hexagonal close-packed Os(0001)/tetragonal K2HgO2(110)
functional: r2SCAN+rVV10
remark: this method failed a lab check: work of separation
ideal work of separation: 1.73 J/m2

cubic PbSe(110)/cubic Rb2S(110)
functional: r2SCAN+rVV10
ideal work of separation: 0.54 J/m2
shortest nearest-neighbor distance across the interface: 2.80 Å
dipole potential step across the interface: 1.94 eV

In(101)/Mo-terminated Mo2B(001) interface
functional: r2SCAN+rVV10
ideal work of separation: 2.80 J/m2
metal–substrate work of adhesion Wa (not exceeding 2σ_metal): 1.03 J/m2
contact angle θ: 0 °
vertical distance across the interface: 2.38 Å

cubic ErSb(100)/cubic BaZrO3(100)
functional: r2SCAN+rVV10
remark: this method failed a lab check: work of separation
ideal work of separation: 1.18 J/m2